{"compound": "rhombohedral BaPbF₆ (barium hexafluoroplumbate)", "space_group": "R3̄m", "method": "r²SCAN", "ΔE for F₂ release [eV per molecule]": 2.97, "relative mass loss Δm/m0 for the first F₂ release step [%]": 2.8}
{"compound": "LaAg3F12", "space_group": "Im-3", "method": "r²SCAN", "ΔE for F₂ release [eV per molecule]": 1.39, "relative mass loss Δm/m0 for the first F₂ release step [%]": 2.8}
{"compound": "rhombohedral F6 Ge1 Pb1", "space_group": "R3̄m", "method": "r²SCAN", "ΔE for F₂ release [eV per molecule]": 6.91, "relative mass loss Δm/m0 for the first F₂ release step [%]": 19.3}
{"compound": "hexagonal AgF₃ (silver trifluoride)", "space_group": "P6₁22", "method": "r²SCAN", "ΔE for F₂ release [eV per molecule]": 0.87, "relative mass loss Δm/m0 for the first F₂ release step [%]": 3.8}
{"compound": "rhombohedral RbBiF₆ (rubidium hexafluorobismuthate)", "space_group": "R3̄", "method": "r²SCAN", "ΔE for F₂ release [eV per molecule]": 2.75, "relative mass loss Δm/m0 for the first F₂ release step [%]": 9.3}
{"compound": "rhombohedral F6 Pb1 Zn1", "space_group": "R3̄", "method": "r²SCAN", "ΔE for F₂ release [eV per molecule]": 2.60, "relative mass loss Δm/m0 for the first F₂ release step [%]": 4.9}
{"compound": "rhombohedral F6 Li1 Rh1", "space_group": "R3̄", "method": "r²SCAN", "ΔE for F₂ release [eV per molecule]": 2.10, "relative mass loss Δm/m0 for the first F₂ release step [%]": 12.7}
{"compound": "tetragonal Ag1 Cs4 F5", "space_group": "I4", "method": "r²SCAN", "ΔE for F₂ release [eV per molecule]": 4.75, "relative mass loss Δm/m0 for the first F₂ release step [%]": 1.3}
{"compound": "orthorhombic Ag2 Cs1 F7", "space_group": "Pmc2₁", "method": "r²SCAN", "remark": "the crystal is unstable", "ΔE for F₂ release [eV per molecule]": 0.52}
{"compound": "rhombohedral Cr1 F6 Na1", "space_group": "R3̄", "system": "species: F2", "method": "r²SCAN", "ΔE for F₂ release [eV per molecule]": 1.74, "relative mass loss Δm/m0 for the first F₂ release step [%]": 10.1}
{"compound": "rhombohedral Cr1 F6 Zn1", "space_group": "R3̄", "method": "r2SCAN+U", "ΔE for F₂ release [eV per molecule]": 2.24, "relative mass loss Δm/m0 for the first F₂ release step [%]": 8.2}
{"compound": "triclinic Ag1 F6 Sn1", "space_group": "P1̄", "method": "r²SCAN", "ΔE for F₂ release [eV per molecule]": 2.96, "relative mass loss Δm/m0 for the first F₂ release step [%]": 5.6}